Within PBEsol ΔSCF on r2SCAN+rVV10 geometries, a Si atom (in C3H9Si; bonded to 3 C, and to O of the surface) of reacted SiMe3Cl (split into C3H9Si (on O) and Cl (on Zr)) on hydroxylated monoclinic ZrO2 (-111) facet with 4.5 μ-OH groups per nm² (adsorbed at an areal density of 0.75/nm²) (remark: not checked against measurements; other products may be lower) is found to have a Si 2p3/2 photoelectron line shift in binding energy, with Si coordinated to 3 C and one Cl in TMCS vapor set to zero of -0.97 eV.